First-principles data

According to r²SCAN, CsScO2 (R-3m) has a hole mass (harmonic mean over directions) of 1.113 m_e.